Simulation summary

[PBEsol+U] KLaSn2O6 (P4/mmm): elastic tensor component C33 = 300.6 GPa, elastic tensor component C44 = 76.92 GPa, Poisson's ratio (Hill) = 0.264, vL (polycrystal) = 6.573 km/s, polycrystalline shear wave velocity = 3.720 km/s, Debye temperature ΘD from the average sound velocity = 519.0 K